Calculated properties

Task: estimate the r²SCAN result for a Nb substitutional on Sn complexed with a Zn substitutional on Sn (NbSn–ZnSn) in rutile SnO$_{2}$ (charge -1) (remark: such values missed their lab check, which had only other elements).
Answer: initial-state Sn 3d core-level shift (CLS) in binding energy vs. pristine bulk, mean over 4 atoms 4.5 Å from the defect centre -0.39 eV, defect-induced change in the 3d binding energy of one tin atom 4.7 Å from the center of the defect (initial-state model, relative to the perfect crystal) -0.66 eV and defect-induced change in the 3d binding energy of one tin atom 4.9 Å from the center of the defect (initial-state model, relative to the perfect crystal) -0.24 eV